Computed values

Within GGA-PBEsol, Ca₂HfTaSb₄ (P2/m) (remark: without LO-TO splitting) is found to have an ω_max(Γ) of 212 cm-1. Ba₃SrHf₂S₈ (C2) was studied in PET-OMat-S (machine-learned potential) (remark: without LO-TO splitting), where its ω_max(Γ) equals 377 cm-1.